Calculated properties

[PBEsol] Ba4Mg2P3Cl3 [C2/m]: mean nearest-neighbour (NN) distance of barium for a coordination number of 9 = 3.411 Å